{"compound": "Al diffusion along the Σ13 (320)[001] symmetric tilt grain boundary in fcc Cu", "method": "PBEsol", "remark": "the same calculation in r2SCAN missed its lab check", "substitutional Al energy relative to the most stable Al site there [eV]": 0.00, "ΔE(Al_Cu–V_Cu) vs. the lowest-energy Al configuration there [eV]": 0.22, "excess energy of interstitial or interstitialcy Al over the most favorable Al state there [eV]": 0.28}